Q: What does r²SCAN give for magnesium copper germanide (Mg2Cu3Ge) (space group P4132)?
A: The mean atomic volume is 14.6 Å³ per atom.

Task: estimate the HSE result for gallium niobium oxide (GaNb3O9) (space group Pmc21).
Answer: magnetic moment 0.00 μ_B/atom

Task: estimate the r2SCANh result for platinum tin sulfide (Pt35SnS36) (space group Pmm2).
Answer: enthalpy of formation -0.60 eV/atom

Q: What does HSE give for KSiAsTe (space group P21/c)?
A: The calculated bandgap is 2.29 eV.

Q: What does HSE give for Ca7Bi2TeI6 (space group P-31m)?
A: The calculated bandgap is 2.12 eV.

Q: What does r2SCAN+rVV10 give for the intermetallic LiRuRhSn(210) surface (space group F-43m)?
A: The surface formation energy is 2.00 J/m2.

Q: What does r²SCAN give for intermetallic BaPdPt2 (space group P63/mmc)?
A: The G-modulus is 46 GPa and the Young's modulus of elasticity is 122 GPa.

Task: estimate the HSE result for Ba3AlO3NH2 (space group Pnma).
Answer: calculated bandgap 4.57 eV

Task: estimate the r²SCAN result for potassium scandium sulfide (K4Sc14S21) (space group C2/m).
Answer: enthalpy of formation -2.13 eV/atom

Task: estimate the r²SCAN result for titanium carbide (Ti6C5) (space group P3112).
Answer: calculated bandgap 0.00 eV

Task: estimate the r²SCAN result for the (001) surface of NbPd2 (space group I4/mmm).
Answer: work function Φ 5.02 eV

Task: estimate the r2SCAN+U result for copper manganese aluminum oxide (CuMn2AlO6) (space group C2/c).
Answer: enthalpy of formation -2.01 eV/atom

Q: What does r²SCAN give for pyrochlore neodymium hafnate?
A: The mass per unit volume is 8.30 g/cm³ and the E_hull (compound itself excluded from the hull) is -67 meV per atom.
Experimentally, it has a density of 8.38 g/cm³.

Q: What does r2SCAN+rVV10 give for the (001) surface plane of titanium nitride (Ti16N17) (space group I4/m)?
A: The work function Φ is 2.96 eV.

Q: What does r²SCAN give for tellurobismuthite (bismuth(III) telluride)?
A: The mass per unit volume is 7.28 g/cm³ and the atomisation energy per atom is 2.55 eV/atom.
Measurements on it find a density of 7.74 g/cm³ (tellurobismuthite) and a cohesive energy of 2.34 eV per atom (heats of formation).

Q: What does r2SCAN+U, under hydrostatic pressure give for LiNbO3-type lead nickelate?
A: The bulk modulus under hydrostatic pressure is 147 GPa.